Computed values

| Formula | Space group | Functional | Calculated density [g cm⁻³] | Energy relative to the most stable decomposition products [meV atom⁻¹] | E_coh [eV per atom] |
|---|---|---|---|---|---|
| CrSCl | Imma, orthorhombic | r2SCAN+rVV10 | 3.34 | 279 | 3.73 |